3C-SiC [F-43m], Sc on Si's site, net spin 0 μB at charge +1 and 1 μB at charge 0 | DD-r²SCAN (remark: the spin is unsure; may be a broken-symmetry spin state; other motions may carry the capture; from an extrapolated curve; such barriers missed their lab check, and real ones can be far lower) | Marcus electron-capture barrier, q = +1 2.10 eV